Computed values

r²SCAN+D3(BJ) run on TaMoSe3Te (Cm, No. 8) finished: mean spacing of the layers = 6.686 Å
r²SCAN+D3(BJ) run on Hf2Zr2S5Te3 (Pm, No. 6) finished: mean spacing of the layers = 6.468 Å
HSE06+D3 run on Ca2PbBr6 (C2/m, No. 12) finished: mean spacing of the layers = 6.428 Å
HSE06+D3 run on Hf2SSe3 (P2/m) finished: mean spacing of the layers = 6.295 Å
r²SCAN+D3(BJ) run on TiSbSe4 (C2/m, No. 12) finished: mean spacing of the layers = 6.043 Å
HSE06+D3 run on Zr3S3Se2Te (Cm, No. 8) finished: mean spacing of the layers = 6.391 Å
r²SCAN+D3(BJ) run on PdTeI2 (P21/m, No. 11) (remark: doubtful: this method may have relaxed the cell to another structure than the given one) finished: mean spacing of the layers = 8.729 Å
r²SCAN+D3(BJ) run on Sn2S3Se (Cm, No. 8) finished: mean spacing of the layers = 6.034 Å
r²SCAN+D3(BJ) run on VPt2S4Te2 (C2/m, No. 12) finished: mean spacing of the layers = 5.809 Å
r²SCAN+D3(BJ) run on Hf3ZrS4Te4 (Pm) finished: mean spacing of the layers = 6.501 Å
HSE06+D3 run on Hf2S3Se (P21/m, No. 11) finished: mean spacing of the layers = 6.133 Å
HSE06+D3 run on InGa2Te3 (C2/m) finished: mean spacing of the layers = 7.815 Å
r²SCAN+D3(BJ) run on WMoS3Se (Cm, No. 8) finished: mean spacing of the layers = 6.280 Å
r²SCAN+D3(BJ) run on HfSn2S6 (C2/m, No. 12) finished: mean spacing of the layers = 5.942 Å
HSE06+D3 run on In3Ga3SSe5 (Cm, No. 8) finished: mean spacing of the layers = 8.424 Å
HSE06+D3 run on Ga2Te5 (C2/m, No. 12) finished: mean spacing of the layers = 6.757 Å
r²SCAN+D3(BJ) run on HfTaSSe3 (Pm, No. 6) finished: mean spacing of the layers = 6.162 Å
HSE06+D3 run on PtSSe (Cm, No. 8) finished: mean spacing of the layers = 5.279 Å
r²SCAN+D3(BJ) run on W2Se3Te (P2/m, No. 10) finished: mean spacing of the layers = 6.716 Å
HSE06+D3 run on In3Ga3SeTe5 (Cm, No. 8) finished: mean spacing of the layers = 7.693 Å
r²SCAN+D3(BJ) run on PtTa2S2Se4 (C2/m) finished: mean spacing of the layers = 6.049 Å
HSE06+D3 run on Zr2Sn3Se10 (C2/m, No. 12) finished: mean spacing of the layers = 6.353 Å
r²SCAN+D3(BJ) run on Hf2ZrSn2S10 (Cm, No. 8) finished: mean spacing of the layers = 5.924 Å
r²SCAN+D3(BJ) run on AsP3 (Pm, No. 6), 2D form, 4 ML (remark: doubtful: the cell's symmetry or starting geometry may have kept it from a lower structure) finished: mean spacing of the layers = 4.086 Å
HSE06+D3 run on ZrPtSSe3 (Pm, No. 6) finished: mean spacing of the layers = 6.055 Å
HSE06+D3 run on HfTiS2Se2 (C2/m, No. 12) finished: mean spacing of the layers = 6.093 Å
HSE06+D3 run on Sn2PtS4Se2 (Cm, No. 8) finished: mean spacing of the layers = 5.988 Å
HSE06+D3 run on AsSBr (P21/m, No. 11) finished: mean spacing of the layers = 6.289 Å
r²SCAN+rVV10 run on WO2F2 (Cc, No. 9) finished: mean spacing of the layers = 4.143 Å
r²SCAN+D3(BJ) run on TiSn4S9Se (Cm, No. 8) finished: mean spacing of the layers = 5.945 Å
r²SCAN+D3(BJ) run on N2SI2 (P21/c, No. 14) finished: mean spacing of the layers = 3.593 Å
r²SCAN+D3(BJ) run on Ta2W3S8Se2 (Cm, No. 8) finished: mean spacing of the layers = 6.208 Å